Computed values

r²SCAN run on amorphous In2O3, O atom (bonded to 4 In; 3.38 Å from the defect) at interstitial H (charge +1; as a hydroxyl; nearest metals In at 2.7 Å, In at 2.7 Å, In at 2.7 Å, In at 3.2 Å and In at 3.8 Å) (remark: such values missed their lab check; a learned potential made the glass; the structure isn't a minimum in HSE06) finished: quadrupole coupling C_Q of ¹⁷O = -1.74 MHz, field-gradient asymmetry η = 0.56